DFT results

* Zr4TiNb3Ge4 in No. 121: r2SCAN+SOC (remark: doubtful) energy of mixing from ZrTiGe and ZrNbGe in the P4/nmm structure -1.766 meV/atom